Relaxed structures from a DFT study of interstitial H near the interface of monoclinic ZrO2(001) on amorphous SiO2

They can include metastable forms and reference structures, such as a clean host or a free molecule. Learned potentials proposed many of the starting structures, and made any amorphous part.

A periodic cell (HO356Si78Zr100, charge -1), relaxed in HSE06:
535
Lattice="11.6852 11.6515 0 -11.4247 11.6515 0 0 0 26.6745" pbc="T T T"
O -0.942 1.845 0.149
O 0.548 4.124 0.091
O 2.894 8.712 0.123
O -3.533 8.907 0.124
O 8.024 8.907 0.125
O -8.057 11.427 0.108
O 3.495 11.428 0.099
O -0.812 13.498 0.148
O 0.679 15.778 0.095
O 3.026 20.368 0.129
O 1.18 6.812 0.228
O 1.317 18.468 0.236
O -5.178 15.84 0.354
O 6.374 15.844 0.357
O 0.598 9.388 0.526
O -8.616 13.958 0.541
O 2.937 13.959 0.541
O 0.73 21.043 0.534
O -1.822 5.355 0.552
O -1.687 17.009 0.558
Zr -5.79 11.497 0.691
Zr 5.76 11.496 0.694
O -3.904 11.933 0.652
O 7.648 11.931 0.656
O -6.091 7.097 0.824
O 5.463 7.093 0.826
Zr 3.542 6.83 1.026
Zr -1.465 9.082 1.005
Zr 3.674 18.485 1.024
Zr -1.333 20.735 1.011
Zr 0.813 2.253 1.277
Zr -3.711 4.519 1.288
Zr 0.943 13.908 1.277
Zr -3.579 16.169 1.287
Zr -2.221 12.447 1.441
Zr 9.33 12.447 1.443
Zr -6.63 14.872 1.431
Zr 4.922 14.876 1.434
Zr 0.142 5.64 1.617
Zr -9.112 10.191 1.59
Zr 2.442 10.192 1.577
Zr 0.276 17.294 1.625
Zr 6.874 8.049 1.696
Zr -4.684 8.055 1.699
O 3.684 4.926 1.8
O -10.201 11.979 1.821
O 1.351 11.981 1.813
O 3.811 16.583 1.803
O -5.629 9.821 1.915
O 5.93 9.816 1.91
O -3.025 14.361 1.854
O 8.526 14.361 1.852
O -0.818 7.419 2.041
O -0.682 19.074 2.05
O -1.351 10.79 2.432
O 10.204 10.79 2.435
O -5.912 13.123 2.391
O 5.644 13.126 2.395
O -3.755 6.222 2.491
O -3.621 17.871 2.492
O 0.92 3.821 2.582
O -8.238 8.453 2.612
O 3.317 8.457 2.6
O 1.052 15.474 2.586
O -2.852 8.734 2.748
O 8.705 8.732 2.75
O -0.626 1.758 2.786
O 1.754 6.327 2.813
O -7.649 11.052 2.822
O 3.911 11.057 2.805
O -0.495 13.411 2.787
O 1.879 17.979 2.833
O -5.051 15.691 2.872
O 6.502 15.694 2.875
O -1.136 5.168 3.257
O 1.263 9.829 3.285
O -3.222 12.219 3.318
O 8.334 12.219 3.319
O -7.857 14.526 3.265
O 3.701 14.531 3.267
O -1.002 16.822 3.265
O 1.395 21.478 3.301
O -5.612 7.655 3.53
O 5.945 7.655 3.526
Zr 2.661 4.657 3.74
Zr -11.194 11.663 3.708
Zr 0.363 11.663 3.703
Zr -4.205 13.97 3.745
Zr 7.347 13.969 3.745
Zr 2.792 16.31 3.749
Zr -1.971 7.038 3.752
Zr -6.662 9.438 3.792
Zr 4.895 9.438 3.781
Zr -1.838 18.69 3.759
Zr -2.806 10.397 4.128
Zr 8.75 10.396 4.13
Zr -7.415 12.723 4.062
Zr 4.143 12.721 4.058
Zr -0.601 3.392 4.198
Zr -5.176 5.748 4.21
Zr 1.796 8.013 4.151
Zr -0.468 15.044 4.202
Zr -5.041 17.398 4.206
Zr 1.929 19.665 4.17
O 2.096 12.445 4.445
O 4.379 5.426 4.507
O -4.825 10.112 4.502
O 6.731 10.112 4.495
O -9.461 12.439 4.456
O 4.507 17.081 4.521
O -2.612 3.059 4.55
O -0.222 7.614 4.593
O -2.478 14.71 4.554
O -0.087 19.263 4.61
O 1.315 3.674 5.141
O -3.275 5.992 5.149
O -0.927 10.661 5.073
O 10.63 10.658 5.079
O -5.52 12.992 5.067
O 6.035 12.993 5.067
O 1.447 15.33 5.143
O -7.883 8.332 5.198
O 3.668 8.332 5.176
O -3.142 17.641 5.151
O -0.289 1.481 5.388
O 2.106 6.121 5.426
O -2.498 8.451 5.413
O -7.11 10.808 5.394
O 4.446 10.813 5.374
O -0.156 13.132 5.389
O -4.738 15.457 5.433
O 6.813 15.458 5.437
O -2.366 20.102 5.416
O 2.24 17.775 5.451
O 1.375 9.063 5.919
O -7.798 13.721 5.939
O 3.758 13.723 5.94
O -0.973 4.429 5.987
O -3.198 11.408 5.958
O 8.357 11.409 5.957
O -0.838 16.081 5.998
O 1.511 20.708 5.953
O -5.545 6.658 6.09
O 6.011 6.655 6.082
Zr 1.616 1.747 6.346
Zr -5.204 11.048 6.347
Zr 6.35 11.046 6.342
Zr 1.749 13.396 6.341
Zr -2.998 4.085 6.4
Zr 3.969 6.398 6.411
Zr -0.598 8.682 6.389
Zr -2.868 15.738 6.405
Zr 4.101 18.057 6.431
Zr -0.471 20.333 6.401
Zr 0.789 5.098 6.821
Zr -3.786 7.41 6.83
Zr -8.415 9.736 6.79
Zr 3.136 9.735 6.764
Zr -1.436 12.072 6.751
Zr 10.118 12.073 6.752
Zr -6.06 14.424 6.755
Zr 5.492 14.422 6.76
Zr 0.918 16.753 6.832
Zr -3.661 19.06 6.834
O 6.799 9.205 7.142
O -9.377 11.54 7.091
O 2.172 11.541 7.069
O 4.424 4.569 7.174
O -4.762 9.201 7.151
O -2.355 13.91 7.186
O 9.192 13.911 7.184
O 4.55 16.226 7.188
O -0.138 6.905 7.257
O 0.003 18.56 7.282
O -0.598 10.367 7.674
O -5.173 12.713 7.695
O 6.379 12.711 7.693
O -0.462 22.021 7.678
O 1.655 3.384 7.754
O -2.929 5.71 7.803
O -7.524 8.032 7.808
O 4.026 8.027 7.773
O 1.794 15.037 7.754
O -2.786 17.364 7.806
O 0.122 1.288 8.007
O 2.483 5.939 8.046
O -6.71 10.597 7.983
O 4.839 10.595 7.965
O 0.257 12.933 8.009
O -4.32 15.293 8.037
O 7.229 15.297 8.043
O -2.106 8.252 8.083
O 2.619 17.608 8.084
O -1.971 19.902 8.086
O 2.004 9.373 8.482
O 2.152 21.03 8.545
O -0.324 4.741 8.646
O -2.538 11.734 8.558
O 9.017 11.735 8.557
O -7.117 14.095 8.573
O 4.452 14.109 8.586
O -4.837 7.095 8.729
O 6.72 7.098 8.719
O -0.175 16.391 8.665
Zr -10.448 11.211 8.938
Zr 1.119 11.194 8.932
Zr 3.367 4.247 9.029
Zr -5.829 8.883 8.999
Zr 5.715 8.892 8.998
Zr -3.435 13.545 8.956
Zr 8.118 13.546 8.961
Zr 3.488 15.891 9.029
Zr -1.232 6.566 9.118
Zr -1.104 18.212 9.129
Zr 4.874 12.243 9.331
Zr -6.688 12.261 9.328
Zr 0.169 2.939 9.437
Zr 2.527 7.614 9.447
Zr -2.095 9.924 9.398
Zr 9.444 9.922 9.398
Zr 0.301 14.565 9.429
Zr -4.392 5.255 9.478
Zr -4.271 16.915 9.488
Zr 2.643 19.275 9.495
O -8.693 11.908 9.719
O 2.864 11.92 9.686
O -4.091 9.609 9.784
O 7.461 9.596 9.785
O -1.834 2.441 9.937
O 0.531 7.16 9.918
O -1.696 14.092 9.932
O -6.255 16.545 9.889
O 5.28 16.586 9.918
O 0.67 18.816 9.968
O -0.22 10.223 10.236
O -0.099 21.88 10.238
O -4.795 12.51 10.297
O 6.771 12.519 10.294
O 2.161 14.868 10.349
O 2.034 3.218 10.358
O -2.536 5.424 10.438
O -7.112 7.811 10.432
O 4.438 7.835 10.372
O -2.382 17.054 10.432
O 0.478 0.995 10.616
O 2.904 5.644 10.64
O -6.357 10.307 10.57
O 5.205 10.324 10.564
O 0.621 12.63 10.632
O -4.006 14.956 10.58
O 7.541 14.975 10.582
O 3 17.291 10.681
O -1.766 7.964 10.792
O -1.643 19.608 10.795
O 2.123 8.908 11.016
O -7.072 13.296 11.115
O 4.487 13.272 11.114
O 2.25 20.577 11.146
O -2.506 11.041 11.199
O 9.028 11.037 11.19
O -0.225 3.923 11.296
O -0.083 15.553 11.304
Zr -2.254 3.666 11.644
O -4.8 6.196 11.583
Zr 2.487 12.827 11.602
Zr -9.093 12.892 11.59
Zr -2.132 15.304 11.642
O -4.634 17.802 11.558
Zr 4.748 5.928 11.723
Zr 0.136 8.312 11.73
Zr -4.425 10.547 11.666
Zr 7.096 10.538 11.67
Zr 4.885 17.627 11.678
Zr -5.25 13.882 11.828
Zr 6.306 13.876 11.829
Zr 0.237 19.967 11.764
Zr 3.852 9.427 11.947
Zr -7.691 9.56 11.937
Zr -0.701 11.615 11.918
Zr 10.823 11.628 11.885
Zr 1.588 4.706 12.125
Zr 1.704 16.272 12.073
O 3.001 11.172 12.337
O -3.954 8.843 12.437
O 7.593 8.836 12.437
O -8.507 11.251 12.381
O 1.458 6.877 12.505
Zr -3.067 7.108 12.461
O 5.167 15.532 12.545
Zr -2.966 18.746 12.461
O -6.4 15.535 12.563
O 1.602 18.591 12.609
O -0.434 9.899 12.742
O -0.341 21.566 12.741
O 2.569 2.929 12.926
O 4.344 7.619 12.941
O -4.19 12.349 12.934
O 7.365 12.336 12.928
O -1.748 13.304 12.884
O 9.816 13.29 12.89
O 2.701 14.565 12.903
O -7.547 7.797 13.047
O -2.147 4.999 13.144
O -6.06 10.614 13.14
O 7.801 14.739 13.092
O -3.765 14.752 13.094
O -1.99 16.621 13.149
H 2.521 8.734 13.235
O 5.459 10.606 13.152
O -10.75 12.274 13.226
O 3.253 5.564 13.287
O -0.987 7.125 13.251
O 0.773 12.333 13.292
O 3.442 17.112 13.315
O -0.86 18.765 13.25
Si 2.766 7.204 13.508
O 4.922 13.265 13.644
Si -7.398 14.765 13.608
Si 4.159 14.771 13.59
Si 2.859 18.6 13.62
O 0.438 4.817 13.695
O -6.634 13.261 13.671
Si -3.146 13.379 13.703
Si 8.41 13.362 13.698
O 0.61 16.484 13.682
Si -0.9 5.634 13.991
Si -0.75 17.271 13.984
Si -6.375 11.71 14.284
Si 5.139 11.714 14.282
O 1.719 21.531 14.312
O -3.403 7.02 14.45
O 1.509 10.034 14.457
Si -10.742 11.34 14.529
O -3.272 18.65 14.452
Si 0.757 11.465 14.644
O 2.302 7.52 15.086
O 10.868 11.063 15.128
O -7.625 11.157 15.106
O 3.856 11.254 15.104
O 4.066 15.215 15.098
O -7.461 15.266 15.095
O 2.431 19.112 15.101
O -0.757 11.139 15.185
O 8.312 13.331 15.323
O -3.238 13.358 15.329
O 6.235 11.901 15.445
O -5.287 11.9 15.451
O -1.084 5.409 15.59
Si 1.62 8.902 15.611
O -0.914 17.05 15.586
Si 1.76 20.507 15.582
O 9.073 9.146 15.677
O -2.496 9.168 15.676
O -9.929 12.001 15.787
Si -3.232 7.724 15.874
O 1.578 12.114 15.905
Si -3.099 19.355 15.876
O 0.08 8.752 16.098
Si -1.118 9.857 16.129
O 0.228 20.372 16.06
Si -0.967 21.482 16.107
Si -8.639 11.185 16.342
Si -4.536 13.04 16.296
Si 7.003 13.034 16.284
Si 2.876 11.239 16.373
O -4.685 7.918 16.538
O 6.882 7.907 16.549
O -5.441 14.38 16.533
O 6.119 14.392 16.517
Si -6.825 15.246 16.562
Si 4.73 15.249 16.553
O -9.046 9.645 16.703
O 2.5 9.693 16.747
O 4.769 5.146 16.947
O 4.883 16.82 16.889
Si -1.204 5.872 17.127
O -2.425 6.925 17.06
Si -1.056 17.508 17.125
O -2.283 18.551 17.053
O -7.949 14.58 17.504
O 3.633 14.618 17.546
O 0.174 6.568 17.606
O -1.262 10.405 17.627
O 10.341 10.403 17.597
O -8.02 11.933 17.619
O 3.552 11.968 17.639
O 0.315 18.217 17.61
O -6.909 7.741 17.733
O 4.641 7.737 17.723
O -4.204 12.408 17.747
O 7.337 12.409 17.737
Si -5.405 8.364 17.893
Si 6.139 8.366 17.887
Si 4.216 6.2 18.048
O -5.177 9.952 18.008
O 6.353 9.957 17.984
Si 4.356 17.847 18.03
O -1.444 4.709 18.276
O 2.635 6.092 18.271
O -1.292 16.344 18.273
O 2.776 17.745 18.27
Si -8.366 13.315 18.397
Si 3.21 13.342 18.425
O 1.489 1.666 18.743
Si -4.479 11.182 18.796
Si 7.067 11.174 18.776
O 1.642 13.357 18.778
Si 1.18 6.442 18.853
Si 1.32 18.089 18.859
Si -1.434 10.725 19.18
Si 10.125 10.709 19.152
O -4.857 7.734 19.296
O 6.683 7.758 19.303
O 4.975 5.749 19.399
O 8.521 10.807 19.417
O 5.136 17.362 19.356
O -3.035 10.84 19.47
O -0.629 12.081 19.519
O 10.905 12.073 19.515
Si -0.763 4.417 19.749
O 1.234 7.818 19.68
O -7.448 13.39 19.707
O 4.133 13.405 19.734
O 1.377 19.465 19.685
O 0.614 5.27 19.817
Si -0.626 16.066 19.757
O 0.752 16.92 19.822
Si 0.371 1.479 19.902
O -5.567 11.525 19.941
O 6.002 11.518 19.942
Si 0.517 13.139 19.923
O -0.4 2.879 20.042
O -0.618 21.185 20.04
O -0.751 9.548 20.065
O -0.267 14.533 20.075
Si -5.378 6.469 20.154
Si 6.167 6.499 20.171
O -4.146 5.474 20.399
O -4.023 17.151 20.4
O -9.741 10.21 20.515
O 1.819 10.208 20.52
Si 0.698 9.026 20.578
Si 0.829 20.675 20.575
Si -6.607 12.472 20.725
Si 4.966 12.463 20.736
O -1.728 4.846 20.98
O -1.605 16.512 20.971
O -10.259 12.644 21.252
O 1.308 12.641 21.27
Si -3.189 5.019 21.616
O -6.046 6.865 21.586
O 5.524 6.894 21.615
Si -9.354 11.333 21.633
Si 2.213 11.327 21.638
O -7.753 11.663 21.581
O 3.815 11.651 21.581
O -5.633 13.439 21.562
O 5.948 13.41 21.589
Si -3.065 16.681 21.61
O 0.559 8.576 22.133
O -6.163 15.927 22.104
O 5.394 15.904 22.103
O 0.683 20.232 22.131
O -3.659 15.262 22.195
O 7.904 15.256 22.211
Si -5.169 14.695 22.441
Si 6.396 14.681 22.452
Si 5.089 5.774 22.699
O -3.204 6.203 22.748
Si 5.217 17.407 22.687
O -3.074 17.853 22.754
O -9.812 10.701 23.077
O 1.757 10.692 23.082
O 3.597 5.894 23.244
O 3.727 17.531 23.237
Si 0.779 9.429 23.489
Si 0.903 21.084 23.489
O -5.483 5.914 23.958
O -0.644 9.93 24.044
O -5.35 14.148 23.962
O 6.214 14.151 23.979
O -5.352 17.566 23.974
O -0.523 21.576 24.044
Si -4.071 6.66 24.058
Si -3.939 18.312 24.065
O -4.32 8.232 24.315
O 7.238 8.234 24.318
O -1.193 12.364 24.44
O 10.365 12.361 24.441
O -0.203 3.001 24.519
O 1.736 4.702 24.456
O -0.077 14.658 24.521
O 1.869 16.353 24.462
O -3.154 10.481 24.567
O 8.397 10.486 24.57
Si 3.244 5.203 24.674
O 1.362 8.495 24.673
O -7.867 13.11 24.678
O 3.691 13.117 24.679
Si 3.377 16.855 24.675
O 1.492 20.157 24.677
O -0.734 5.529 24.848
Si -1.634 10.864 24.89
Si 9.918 10.863 24.893
O -0.599 17.186 24.852
Si -6.589 14.106 24.982
Si 4.969 14.11 24.991
O -7.243 15.573 25.025
O 4.315 15.577 25.036
Si 0.352 4.384 25.158
Si 0.484 16.039 25.162
Si -0.346 1.623 25.306
Si -0.217 13.278 25.305
O -3.302 6.079 25.361
Si -4.167 9.482 25.358
Si 7.387 9.484 25.361
O -3.167 17.734 25.369
O -10.269 12.726 25.75
O 1.285 12.731 25.744
O 3.461 6.228 25.846
O -5.496 10.281 25.779
O 6.057 10.281 25.782
O 3.594 17.888 25.841
Si -1.767 6.257 25.854
Si -1.632 17.911 25.86
O -1.326 7.769 26.09
Si -8.635 12.756 26.067
Si 2.918 12.76 26.064
O -1.188 19.422 26.098
Si 1.397 8.294 26.274
Si 1.528 19.951 26.279
O -6.155 13.512 26.442
O -1.496 10.847 26.508
O 10.058 10.846 26.51
O 5.398 13.512 26.45
